We ran r2SCAN on Y<sub>2</sub>ZrGa<sub>9</sub> (P4/mmm) and found that its real part of the dielectric constant at a wavelength of 633 nm is -8.8 and its absorptive part ε<sub>2</sub> of the complex permittivity for 633 nm light is 31.
When PtAuIn (Pmc2<sub>1</sub>) is calculated with r2SCAN, the real part of the dielectric constant at a wavelength of 633 nm is -1.4 and the absorptive part ε<sub>2</sub> of the complex permittivity for 633 nm light is 11.